Simulation summary

| Compound | System | Functional | Remark | Result |
|---|---|---|---|---|
| Si DB with Si_2O backbonding near the SiO2/Si(001) interface | 1.2 Å into the Si from interface 1, total charge +1, reaction: Si-H + H on an anion → bare Si + H2 | HISS | one path at one site in one model; the reactants have a lower arrangement; the same calculation in HSE06 missed its lab check | energy of the initial state relative to the neutral dangling bond alone, H2 in the gas and a hole at the valence edge of Si -0.91 eV |
| loss of one H atom from adsorbed CH3CH2OH to the Rh(111) surface, leaving CH3CHOH* and H*, at a CH2CHCH2 precoverage of 3.0 per nm² | lateral cell area: 1.01 nm² | harmonic transition-state theory on RPBE//rev-vdW-DF2 | any barrier to entering the layer is left out | log10 of the reaction probability per collision from the gas (300 °C, if the layer doesn't block it) -15.5 |